* CuAu-I ordered InGaAs2 (P-4m2), S on As's site next to interstitial H, In and Ga in alternate (001) planes (the real alloy is mostly random), charge 0, Cs symmetry, local vibrational mode: the 2nd highest of 5, a bend or wag of H across its bond to Ga: PBEsol at r2SCAN's lattice harmonic mode frequency ω (64-site supercell, Brillouin zone sampled at one point) 731 cm^-1
* glassy Hf2Si2O5N2, reaction Hf-O + H2 → Hf-H + H-O of one molecule with one Hf-O bond, at one 2.11 Å bond picked for a low product, with the attacked Hf bonded to 4 O and 2 N, and the leaving O to 3 Hf at angles of 91° and 122° to the bond, in the product: r2SCAN+rVV10 (remark: a learned potential made the glass; other bonds change too) net charge on the attacked Hf by Bader partitioning 2.46 e, net atomic charge of the leaving O from Bader analysis -1.33 e, Bader charge on the attacking H atom of the molecule -0.59 e, net atomic charge of the transferred H from Bader analysis 0.68 e
* solid Tm(C17H29)2(BH4) (C17H29 has SMILES CC(C)(C)c1cc(C(C)(C)C)[c-](C(C)(C)C)c1), molecular crystal, space group C2/c, Z = 2 in the primitive cell: r2SCAN-D4//rev-vdW-DF2 (remark: the same calculation in rev-vdW-DF2 missed its lab check on differences between like compounds) static energy of sublimation ΔE_sub, phonons and molecular vibrations excluded 134.7 kJ/mol, latent heat of sublimation at 298 K, estimated by subtracting 2RT from the static energy 129.7 kJ/mol, D4 London dispersion contribution to the sublimation energy (no vibrations) 105.3 kJ/mol
* Zr_Ta substitutional defect in amorphous Ir45Ta55, mean of the per-site values: RPBE on r2SCAN geometries (remark: not checked against measurements; a learned potential made the glass; only 2 sites gave a value) substitution energy with bulk Zr and bulk Ta as reference states 0.37 eV
* gas-phase protonolysis TS for SiBr4 + CH3CH(CH3)OH → SiBr3OCH(CH3)2 + HBr, on the singlet potential energy surface: ωB97X-D3(BJ) unsigned imaginary frequency ν_i 145 cm^-1, net charge of the first reactant fragment from Hirshfeld population analysis -0.27 e
* amorphous In-Ga-Zn-O (In:Ga:Zn = 1:1:4), O atom (bonded to 4 Zn; 3.03 Å from the defect) at an O vacancy (charge 0; the missing O was bonded to 4 Zn; nearest metals Zn at 1.6 Å, Zn at 1.7 Å, Zn at 1.8 Å, Zn at 1.8 Å and Ga at 3.5 Å): HSE06 on r2SCAN geometries (remark: such values missed their lab check; a learned potential made the glass) ¹⁷O QCC (C_Q) 3.35 MHz
* fluorinated α-Al2O3(0001), with 15.3 bridging F per nm², recoil ejection of Al from the surface, kick along the outward normal to the Al atom, which has 6 Al-O bonds to the surface and lies 2.89 Å below the highest atom, 1.37 nm² cell at 0 K, one trajectory after a recoil of 16.96 eV, the departing fragment being the kicked atoms with any ligands that hung on them, less any that have broken away: r2SCAN molecular dynamics M_frag (atomic spheres) at 4.99 fs 0.00 μB, M_frag (atomic spheres) at 10.42 fs 0.00 μB, M_frag (atomic spheres) at 15.25 fs 0.00 μB, M_frag (atomic spheres) at 21.46 fs 0.00 μB, M_frag (atomic spheres) at 28.59 fs 0.00 μB, M_frag (atomic spheres) at 36.37 fs 0.00 μB
* H_i in a-Ga-Zn-O (Ga:Zn = 2:1), structure 8, 168 atoms per cell: r2SCAN + transition-state theory (remark: a learned potential made the glass; the activation energy is too high, to judge by measurements) log10 of the diffusion prefactor in cm²/s (charge +1, 100 to 400 °C) -1.4
* monoclinic HfO2 (P21/c), In_Hf–Si_Hf pair, charge 0, spin 1/2, about C1 symmetry, nucleus: O with 1 Si at 1.83 Å and 2 Hf at 2.11 Å, 2.48 Å from the atom with the most spin: HSE06 (remark: a lower, rearranged state exists) smallest-magnitude principal value of the ¹⁷O hyperfine tensor 0.39 MHz, ¹⁷O principal hyperfine coupling constant (middle by magnitude) 0.46 MHz, ¹⁷O HFC principal value A_ii (greatest in magnitude) -9.07 MHz, core contribution to the ¹⁷O Fermi contact term 2.38 MHz
* α-cristobalite SiO2(101) with 4.9 single silanols per nm², Sn atom (in C6H18SbSi2Sn; bonded to Sb, and to O of the surface) of the adsorbed product of the step O-SnCl* + Sb(SiMe3)3 → O-Sn(Sb(SiMe3)2)* + SiMe3Cl (earlier: SnCl2 binds at O-H and loses Cl as HCl), coverage 0.61 per nm²: r2SCAN on r2SCAN+rVV10 geometries (remark: the product may have lower forms) Bader charge on Sn in the ground state 0.93 e
* amorphous In-Ga-Zn-O (In:Ga:Zn = 3:1:2), O atom (bonded to 3 In and 1 Zn; 3.32 Å from the defect) at an O vacancy (charge +2; the missing O was bonded to 2 In, 1 Ga and 1 Zn; nearest metals In at 2.0 Å, Ga at 2.1 Å, In at 2.6 Å, Zn at 2.8 Å and Zn at 3.2 Å): HSE06 on r2SCAN geometries (remark: such values missed their lab check; a learned potential made the glass; includes a lasting rearrangement of the glass) ¹⁷O QCC (C_Q) 2.57 MHz
* glassy CaMgSi2O6, reaction Si-O + NH3 → Si-NH2 + H-O of one molecule with one Si-O bond, at one 1.62 Å bond picked for a low transition state, with the attacked Si bonded to 4 O, and the leaving O to 1 Si, 2 Mg and 1 Ca at angles of 77°, 96° and 147° to the bond: r2SCAN on r2SCAN+rVV10 geometries (remark: barely checked against measurements; a learned potential made the glass; other bonds change too; probably about 0.2 eV too low, to judge by coupled cluster on molecules; the search is unsure in glasses with a metal; the highest of 3 saddles; the attacked bond doesn't fully break) ΔE‡ (relative to the separated gas molecule and glass) 1.36 eV
* Ir(CH2CHCH)(CO)3* → Ir(CO)3* + CH2CHCH* on Ir(100): r2SCAN+rVV10//rev-vdW-DF2 (remark: the same calculation in rev-vdW-DF2 missed its lab check) E_TS − E_IS, with the adsorbed reactant as initial state 0.13 eV
* hydroxylated (0001) surface of hexagonal La2O3 with 10.0 OH groups per nm², reaction O-H* + O-AlMe2* → (O)2AlMe* + CH4 (later ligand exchange; following O-H* + AlMe3 → O-AlMe2* + CH4; the grafted Al is bonded to one O and one OH of the surface), cell cross-section 1.20 nm² parallel to the surface: r2SCAN+rVV10 (remark: other bonds change too) TS distance between the H and C atoms that become bonded 1.90 Å, TS distance between the Al and O atoms that become bonded 1.85 Å, TS bond length of the O–H bond that is cleaved 0.99 Å, TS bond length of the Al–C bond that is cleaved 2.77 Å, lower-bound estimate of the transition structure's imaginary frequency 132 cm^-1
* excess Sr atom in a SiC:H dielectric with 42% H, electron chemical potential at midgap: PBEsol on r2SCAN geometries (remark: not checked against measurements; the glass is a bond-switching model; no lower charge was tried) equilibrium charge state 0.00 e
* interstitial H near the interface of GeO2 on Ge(001), 0.3 Å into the amorphous GeO2 from interface 1, bonded to 1 O at charge +1, bonded to 1 Ge at charge -1: r2SCAN (remark: one site in one model; includes a wider rearrangement of the stack; the same calculation in HSE06 missed its lab check) defect level (+1/-1) above E_V of germanium 0.26 eV
* the second transition state in the aqueous cleavage of the Sc-N bond of ScCl2(H2O)-NHSc(OH)2(H2O) (a cluster model of ScN) by F⁻, 3 further explicit waters, etchant at 1 mol/L, a path on which the metal first binds the new group; at this point: Sc-N breaks and H transfer: B3LYP-D4/C-PCM scandium–nitrogen separation along the bond to the leaving group 2.600 Å, imag. freq. (abs. value) 1108 cm^-1
* a-InGaZnO4 (cooling rate 3 K/ps), Zn atom (with a share of the trapped electrons; neighbours O at 1.98, 2.01 and 2.08 Å; nearest metal Ga at 2.50 Å; 1.42 Å from the defect) at an O vacancy with one H 2.4 Å away (charge -1; as H on metal; the missing O was bonded to 2 Ga and 1 Zn; the metals nearest to the vacant site are Zn at 1.4 Å, Ga at 1.4 Å, Ga at 2.0 Å, Zn at 3.4 Å and Zn at 3.7 Å): r2SCAN (remark: such values missed their lab check; a learned potential made the glass; it may ionize in a larger cell; metals trap two of the electrons, and in HSE06 such forms are almost never as stable as charge +1) ⁶⁷Zn NQCC (C_Q) -13.3 MHz, quadrupolar asymmetry parameter η_Q 0.22
* homogeneous gas-phase protolytic reaction between Rh(NH2)2F4 and NH3 producing Rh(NH2)3F3 and HF: PBE0-D3(BJ)//ωB97X-D3(BJ) (remark: the same calculation in ωB97M-V missed its lab check on activation energies) ΔH_act at 298 K (quartet PES, separated reactants as zero) 27.2 kJ/mol
* hydroxylated rutile SnO2 (110) surface with terminal and bridging OH densities of 4.7 and 4.7 nm⁻² respectively, reaction O-GaCl2* + H2O → O-GaCl(OH)* + HCl (co-reactant's ligand exchange; following O-H* + GaCl3 → O-GaCl2* + HCl; the grafted Ga is bonded to one O and one OH of the surface), cell cross-section 1.29 nm² parallel to the surface: r2SCAN+rVV10 (remark: sensitive to the slab's thickness) product-state bond length of the newly formed Ga–O bond 1.81 Å
* a 5-atom W cluster on bare α-MoO3(010), lowest form found, unreacted with the surface: PBEsol (remark: the same calculation in r2SCAN+rVV10 missed its lab check; may include a change of the surface itself; an atom lies within the surface; includes a change of depth between the clusters; a much lower form may have been missed; rests on an intact structure that is metastable against reacting with the surface) splitting energy into 3-atom + 2-atom adsorbed clusters -0.50 eV
* RP Sr4Zr3O10, (001)-oriented film under 0% biaxial strain, space group P21/c: LDA (remark: not checked against measurements; the Ruddlesden-Popper cell can't hold tilts that may lower it) calculated E_gap 3.8 eV
* wurtzite GaN, Ge_Ga–V_N pair, charge +1, spin 1/2, about C3v symmetry, nucleus: N with 1 Ge at 1.92 Å and 3 Ga at 1.97 Å, 1.92 Å from the atom with the most spin, mean of 3 alike: r2SCAN on HSE06 geometries ¹⁴N nuclear quadrupole coupling constant 0.93 MHz, net spin within the atom's Voronoi cell 0.069 electrons
* zinc-blende CdTe (F-43m), F on Te's site, charge +1, C2v symmetry, atom: the defect's F, with 2 Cd as neighbours: r2SCAN maximum eigenvalue of the atom's 3×3 on-site Hessian block (all other atoms frozen) 7.48 eV/Å², self-force constant along the middle principal axis with the rest of the lattice frozen 2.21 eV/Å², lowest eigenvalue of the single-atom Hessian (all other atoms frozen) 0.81 eV/Å²
* the reaction Me-amd* → CH3NC(CH3)NCH2* + H* on Ni/Si-terminated NiSi(010) (axes b < a < c), Me-amd: N,N'-dimethylacetamidinate: rev-vdW-DF2 (remark: not checked against measurements) energy change of the surface reaction, each species adsorbed on its own -0.35 eV
* amorphous In-Ga oxide (In:Ga = 1:1), O atom (bonded to 3 In and 1 Ga; 2.92 Å from the defect) at interstitial H (charge -1; as H on metal; nearest metals Ga at 1.8 Å, In at 2.1 Å, In at 2.3 Å, In at 3.0 Å and Ga at 3.3 Å): r2SCAN (remark: not checked against measurements; a learned potential made the glass; usually not the lowest form at this charge; without the cell's charged background, about 0.2 eV higher per unit of positive charge; with the core hole its sign may differ) initial-state ΔBE(O 1s) vs. the O mean in the defect-free film -0.10 eV, initial-state O 1s core-level binding energy shift relative to the same atom in the defect-free structure 0.15 eV
* 4H-SiC (space group P6₃mc) with 1.56% of the Si atoms replaced by Mn (7.6×10²⁰ cm⁻³), periodically repeated neutral dopants, k site coordinated by 4 C, r2SCAN lattice constants of the pristine host, site symmetry 3m, no SOC: TASK on r2SCAN geometries (remark: not checked against measurements; another form is close in energy, and other methods may prefer it) change in energy on doping of the lowest minority-spin level arising from the splitting of the conduction band edge -0.063 eV, spectral weight of the lowest level of the split conduction band edge (minority spin) 78 %, doping-induced conduction-band-edge shift ΔE_c for the second-lowest split component (minority spin) 0.103 eV, minority-spin spectral weight of the second-lowest level of the split conduction band edge 10 %
* sixth transition state in the aqueous cleavage of the Si-O bond of Si(NH2)3-OSiH3 (a cluster model of silicon oxynitride) by H2PO4⁻, 3 further explicit waters, etchant at 1 mol/L, associative path; at this point: Si-O breaks and H transfer: B3LYP-D4/C-PCM silicon–oxygen separation along the bond to the leaving group 2.537 Å, imag. freq. (abs. value) 60 cm^-1
* CH3O* → CH3* + O* on the Si/Ti-terminated C54-TiSi2(131) surface (lattice parameters a < b < c): rev-vdW-DF2 (remark: not checked against measurements) energy change of the surface reaction, each species adsorbed on its own -1.11 eV
* diamond-cubic Ge (Fd-3m), P on Ge's site next to Sb on Ge's site, at the measured lattice, charge 0, atom: P with 3 Ge at 2.34 to 2.35 Å, part of the defect: r2SCAN ΔSCF (remark: such values missed their lab check, which had only other elements; one k-point can split like atoms by about 0.3 eV) ΔE_B(P 2p) relative to P_Ge (q = +1) -1.44 eV, initial-state term of ΔE_B(P 2p) (reference: P on the Ge site, defect charge +1) -1.39 eV, final-state contribution to the P 2p core-level shift relative to P on the Ge site in charge state +1 -0.05 eV
* O interstitial in 2:1:2 (In:Ga:Zn) amorphous In-Ga-Zn oxide, site whose relaxed q = 0 state is a peroxy group, bonds in Å: first O to Zn 1.95 and In 2.14, second O to In 2.17 and 2.34: r2SCAN (remark: a learned potential made the glass; not checked against measurements, and a related check on crystals missed; a single hole may be bound too weakly; one site in one model) (0/-) CTL below the CBM 0.34 eV, (0/-) CTL above the VBM 0.96 eV
* surface reaction Si3H8* → SiH3SiH2SiH2* + H* on silicon-terminated Mo3Si(110) precovered with 3.7 N(CH3)2/nm², 1.35 nm² of surface per periodic cell: rev-vdW-DF2 (remark: not checked against measurements; the layer rearranges into a higher form than its reference, and a lower one may exist; an adsorbate has partly split; the search may have missed a lower arrangement of the layer) energy change of the surface reaction, each species adsorbed on its own -0.28 eV